Within r²SCAN, a neutral Zn vacancy in Zn20Ge2Si18AsN39 (P1) (Zn-rich) is found to have a formation energy of -1.05 eV.